Computed values

Q: What does r²SCAN give for a Zn atom (bonded to 5 O; 3.82 Å from the defect) at an O vacancy holding two H (charge 0; as two H on metals; the missing O was bonded to 1 Ga and 3 Zn; nearest metals Zn at 1.7 Å, Zn at 1.9 Å, Zn at 2.5 Å, Ga at 3.1 Å and In at 3.4 Å) in amorphous form of InGaZnO4 (remark: such values missed their lab check; a learned potential made the glass)?
A: The zinc-67 quadrupolar coupling C_Q is -13.9 MHz and the asymmetry parameter of the nuclear quadrupole interaction is 0.59.

Q: What does r²SCAN+rVV10 give for the band of the antisymmetric C-H stretch of CH2 bonded to C and N (mixed with the antisymmetric C-H stretch of CH3 bonded to N; the lower in wavenumber of 2 such; one mode per cell) at the reacting site after the step Hf(NEtMe)4 → Hf(NEtMe)3* + NEtMe* on bare α-quartz SiO2(0001), closed by siloxane bridges (cell area 1.4 nm²) (remark: not checked against measurements; the product may have lower forms)?
A: The out-of-plane IR intensity per cell is 13 km/mol.